{"compound": "Cu", "space_group": "Fm-3m", "system": "interstitial O paired with Al substituting for Cu, pair at 1.77 Å in a cell of 108 lattice sites, no bridging host atoms, 5 Cu in the first shell of O", "method": "RPBE on rescaled r2SCAN geometries", "remark": "not checked against measurements", "E_bind (> 0 attractive, < 0 repulsive) [eV]": 0.693}